When cubic Cu₇Ge (copper germanide) (space group Fm3̄m, no. 225) (applied [110]–[001] shear of +0.75%) is calculated with PET-OMAD-S (machine-learned potential), the energy relative to the unstrained structure is 0.145 meV/atom and the shear stress τ is 0.532 GPa.
When hexagonal NbTiSi (niobium titanium silicide) (space group P6̄2m, no. 189) is calculated with PET-OMat-S (machine-learned potential), the formation energy per atom is -0.7 eV per atom.
When tetragonal ordered PtCd₀.₅Zn₀.₅ (space group P4/mmm, no. 123) is calculated with PBEsol, the formation energy per atom is -0.5 eV per atom.
We ran MS1 on orthorhombic intermetallic NbNi₂ (space group Immm, no. 71) and found that its calculated E_gap is 0.0 eV.
We ran vdW-DF3-opt2 on YAu2Si2 (space group I4/mmm) (on the lattice of YFe2Si2) and found that its mean density of states in a window of roughly ±0.2 eV centred on E_F is 0.213 states/eV per atom.
We ran optB88-vdW on AgIrS2 (space group R-3m) and found that its formation energy per atom is -0.5 eV per atom.
We ran PBEsol on rhombohedral Ta₂InC (tantalum indium carbide) (space group R3m, no. 160) and found that its formation energy per atom is -0.5 eV per atom.
We ran LDA on monoclinic Cd₂Hg₃STe₄ (space group Cm, no. 8) and found that its cell volume per atom is 32 Å³ per atom.
When monoclinic intermetallic BaCaFe (space group P2₁/m, no. 11) is calculated with PET-OMat-S (machine-learned potential), the formation energy per atom is 0.3 eV per atom.
When Mn2As (space group P4/nmm) is calculated with LDA, the net magnetic moment μ is 1.9 μB/atom.
We ran HISS on HfVZnGa (space group F222) and found that its mean density of states in a window of roughly ±0.4 eV centred on E_F is 0.425 states/eV per atom.
We ran SOGGA11 on rhombohedral intermetallic MnNi₃ (space group R3̄m, no. 166) and found that its mean density of states in a window of roughly ±0.4 eV centred on E_F is 1.377 states/eV per atom, its spin polarisation near the Fermi level is 4.70 % and its maximum local spin moment is 3.258 μB. When MnNi3 (Pm-3m) is measured, the ordered moment is 3.18 μB (powder, for Mn, ordered, W = 0.905, neutron diffraction).
We ran PBEsol on InGa2PBi2 (space group P3m1) and found that its single-crystal elastic constant C33 is 89.90 GPa, its single-crystal elastic constant C44 is 16.54 GPa, its isotropic Poisson ratio (VRH) is 0.320, its polycrystalline P-wave velocity is 3.255 km/s, its transverse elastic wave velocity in the polycrystal is 1.674 km/s and its Debye temperature (elastic) is 180.7 K.
We ran optB88-vdW on monoclinic intermetallic Mo₃Ag (space group P2/m, no. 10) and found that its mean density of states in a window of roughly ±0.2 eV centred on E_F is 0.817 states/eV per atom and its average Fermi velocity is 3.969 10⁵ m/s.
We ran DD-RSH-CAM+SOC on rhombohedral Cd₃Zn₂S₄Se (space group R3m, no. 160) and found that its calculated E_gap is 2.1 eV.
When Mg2Ge2PAs3 (space group C2) is calculated with MACE-MPA-0+D3(BJ) (machine-learned potential), the formation energy per atom is -0.2 eV per atom.
We ran HSE06 on tetragonal BaSb₂O₆ (space group P4/mmm, no. 123) (+2% (001) biaxial strain) (remark: doubtful) and found that its calculated minimum direct band gap is 0.902 eV.
When tetragonal CuAl₃P₂Te₂ (space group P4̄m2, no. 115) is calculated with HISS, the calculated E_gap is 1.6 eV.
When La2O2Te (space group P-3m1) is calculated with HISS (remark: doubtful), the effective mass of electrons is 0.69 m₀.
We ran PBEsol on monoclinic Sc₆As₃TeSe₂ (space group C2/m, no. 12) and found that its formation energy per atom is -1.5 eV per atom.
When tetragonal HfMo₂VC₄ (hafnium molybdenum vanadium carbide) (space group P4/mmm, no. 123) is calculated with PET-MAD-S 1.6 (machine-learned potential), the formation energy per atom is -0.3 eV per atom.
When tetragonal Tl₂PtIBr₅ (space group I4mm, no. 107) is calculated with PBEsol, the harmonic mean of the directional hole effective masses is 0.759 m₀.
When 10H-ZnS (space group P63mc) is calculated with AM05, the calculated E_gap is 2.1 eV. When ZnS (phase not stated) is measured, the band gap is 3.6 eV (bulk).
When triclinic AlSe₂ (aluminum selenide) (space group P1̄, no. 2) is calculated with HSE06+D3(BJ), the calculated E_gap is 1.9 eV.